DFT results

amorphous In-Ga-Zn oxide (In:Ga:Zn = 1:2:1), O atom (bonded to 1 In and 2 Ga; to 2 In and 2 Ga without the defect; 3.12 Å from the defect) at an O vacancy (charge +2; the missing O was bonded to 1 In, 1 Ga and 1 Zn; nearest metals Zn at 2.4 Å, Ga at 2.8 Å, In at 2.9 Å, Ga at 3.1 Å and Ga at 3.2 Å); LAK on r2SCAN geometries (remark: such values missed their lab check; a learned potential made the glass; the sign means little, as η is near 1); C_Q(¹⁷O) 2.62 MHz
SiO2 (amorphous, surface OH: 4.1 nm⁻²), band of the bend of OH bonded to Si (one mode per cell) at the reacting site after the step O-H* + O-Si(nPr)Cl2* → (O)2Si(nPr)Cl* + HCl (earlier: Si(nPr)Cl3 binds at O-H and loses Cl as HCl), slab model with a cell area of 1.5 nm²; rev-vdW-DF2 (remark: such values missed their lab check in r2SCAN+rVV10; one small patch, and a learned potential made the glass; the product may have lower forms); harmonic wavenumber 869 cm-1
cassiterite (SnO2), Cr substitutional on Sn (CrSn), energetically preferred configuration in each charge state; DFT-HSE06 (remark: not checked against measurements); (0/-1) charge transition level above the VBM 1.69 eV; rate of change with pressure of ET − EV for the (0/-1) level 28 meV/GPa; d(EC − ET)/dp, 0/-1 level 27 meV/GPa
m-ZrO2, Y–Y complex (YZr–YZr), charge -1, spin 1/2, about C1 symmetry, nucleus: Y with 7 O at 2.18 to 2.32 Å, part of the defect, 2.27 Å from the atom with the most spin; PBEsol on HSE06 geometries (remark: this charge is never the stable one; the isotropic part lacks core polarization); isotropic HFCC of ⁸⁹Y 3.57 MHz; ⁸⁹Y dipolar hyperfine coupling constant T (A∥ = A_iso + 2T) -0.07 MHz
amorphous In-Ga-O with In:Ga = 1:2, O atom (bonded to 1 In and 2 Ga; 2.85 Å from the defect) at an O vacancy (charge 0; the missing O was bonded to 1 In and 2 Ga; nearest metals In at 1.7 Å, Ga at 1.8 Å, Ga at 2.8 Å, Ga at 3.1 Å and In at 3.3 Å); DFT-r2SCAN (remark: such values missed their lab check; a learned potential made the glass; includes a lasting rearrangement of the glass); C_Q(¹⁷O) 5.24 MHz; ηQ 0.29
initially bare Si(111), with adatoms and rest atoms (2×2), then modified (added H: 15.6 per nm²), recoil ejection of SiH3 from the surface, center-of-mass impulse on SiH3 along the outward normal, with its Si atom 0.73 Å below the highest atom and 1 Si-Si bond to the substrate, cell area 1.54 nm², T = 0 K; DFT-r2SCAN (remark: Bader's method divides the host's own bonds unreliably); pre-kick Bader charge of the kicked Si 1.89 e; mean Bader charge ⟨q_Si⟩ of its bonding partners before the recoil 0.62 e
amorphous Ga-Zn-O with Ga:Zn = 1:2, O atom (bonded to 1 Ga and 2 Zn; 2.59 Å from the defect) at interstitial H (charge -1; as H on metal; nearest metals Ga at 1.7 Å, Zn at 1.7 Å, Ga at 2.6 Å, Zn at 2.9 Å and Zn at 3.3 Å); DFT-r2SCAN (remark: such values missed their lab check; a learned potential made the glass; usually not the lowest form at this charge); C_Q(¹⁷O) 5.01 MHz; ηQ 0.15
CuAu-ordered GaAlAs2, K substitutional on Ga (KGa), ordered alloy, chemical potentials referenced to the elemental phases; rev-vdW-DF2 with HSE06 band edges (remark: not converged with the cell's size; not checked against measurements); formation energy (EF = Eg/2) 2.84 eV; stable charge state q at midgap EF -1 e
zinc blende SiGe, Pd substitutional on Si (PdSi), an ordered alloy, charge +1, spin 1/2, about C3v symmetry, nucleus: Ge with 4 Si at 2.40 to 2.41 Å, 7.96 Å from the atom with the most spin, mean of 3 alike; PBEsol on HSE06 geometries (remark: sensitive to the k-mesh; the isotropic part lacks core polarization); isotropic hyperfine coupling A_iso of the ⁷³Ge nucleus -3.55 MHz; ⁷³Ge anisotropic hf coupling A_aniso (A∥ = A_iso + 2A_aniso) -0.75 MHz
amorphous In-Zn-O with In:Zn = 1:1, H atom (neighbours Zn at 1.64 Å (which has 3 O), Zn at 1.65 Å (3 O); nearest O at 2.45 and 2.72 Å) at interstitial H (charge -1; as H on metal; nearest metals Zn at 1.6 Å, Zn at 1.7 Å, In at 3.3 Å, Zn at 3.5 Å and In at 3.6 Å); HSE06 on r2SCAN geometries (remark: such values missed their lab check, which had only other elements; a learned potential made the glass; usually not the lowest form at this charge; the sign means little, as η is near 1); ²H quadrupole coupling constant C_Q -0.051 MHz; ηQ 1
gas-phase abstraction WH2Cp2 + Br → WHCp2 + HBr; transition-state theory with Eckart tunneling on PBE0-D3(BJ)//ωB97X-D3(BJ) (remark: not checked against measurements; in ωB97M-V at 300 °C it's limited by collisions, so only an upper bound; overstated, as the saddle lies below the reactants; strong spin-orbit coupling is left out); base-10 logarithm of the limiting high-pressure rate constant k∞ in cm³ molecule⁻¹ s⁻¹ at 100 °C -9.6; base-10 logarithm of the limiting high-pressure rate constant k∞ in cm³ molecule⁻¹ s⁻¹ at 200 °C -9.5; base-10 logarithm of the limiting high-pressure rate constant k∞ in cm³ molecule⁻¹ s⁻¹ at 300 °C -9.5; base-10 logarithm of the limiting high-pressure rate constant k∞ in cm³ molecule⁻¹ s⁻¹ at 400 °C -9.4
MgAl2O4 spinel (space group Fd-3m), Gd on Mg's site; DFT-HSE06; shortest Gd–O bond length, q = +1 2.09 Å; magnitude of the Gd displacement from its lattice site for defect charge +1 0.01 Å
gas-phase dissociative electron attachment e⁻ + YEt2(NH2) → YEt(NH2)⁻ + C2H5; ωB97M-V//ωB97X-D3(BJ) (remark: not checked against measurements); thermodynamic threshold energy at 0 K 1.98 eV
amorphous In-Ga-O with In:Ga = 1:5, O atom (bonded to 1 In and 2 Ga; 3.33 Å from the defect) at an O vacancy holding one H (charge +1; as H on metal; the missing O was bonded to 1 In and 2 Ga; nearest metals Ga at 1.7 Å, In at 2.2 Å, Ga at 2.8 Å, Ga at 3.0 Å and Ga at 3.3 Å); LAK on r2SCAN geometries (remark: such values missed their lab check; a learned potential made the glass; includes a lasting rearrangement of the glass); C_Q(¹⁷O) 5.69 MHz
zircon-type ZrSiO4, vacancy–F complex (VO–FO), charge -1, atom: F with 2 Zr at 2.09 to 2.28 Å, 1 O at 2.42 Å and 1 Si at 2.42 Å, part of the defect; DFT-r2SCAN; QTAIM atomic charge of F in the ground state -0.79 e
elementary step Ru(cymene)(chd)(ads) → Ru(cyclo[C(CH(CH2)(CH3))CHCHC(CH3)CHCH])(chd)(ads) + H(ads) on Ru(10-15) at a NH precoverage of 5.9 nm⁻², 1.69 nm² cell, chd: 1,3-cyclohexadiene, cymene: p-cymene; harmonic transition-state theory on r2SCAN+rVV10//rev-vdW-DF2 (remark: the same calculation in rev-vdW-DF2 missed its lab check on clean surfaces' barriers; the layer rearranges into a higher form than its reference, and a lower one may exist; the search may have missed a lower arrangement of the layer; a lower path, on which other bonds change too, may exist; may be too fast, as any rise to the separated fragments isn't counted); log10 of the probability of reaction per impinging gas molecule at 300 °C, provided the layer does not block it 0.0